Calculated properties

V15IrIn15AsO64 (P1) by DFT (r2SCAN) → energy above competing phases 58 meV/atom
MgS (P63/mmc) by hybrid DFT (HSE06) → calculated band gap 3.19 eV
Sn6HgRh5 (P4/mmm) by DFT (r2SCAN) → formation energy -0.24 eV/atom
NiLa2Ca2O7 (C2) by the study of doping limits (r2SCAN, against HSE06's band edges) → p-type doping limit above the valence-band top 1.34 eV, n-type doping limit below the conduction-band bottom 0.93 eV, lower doping limit 0.93 eV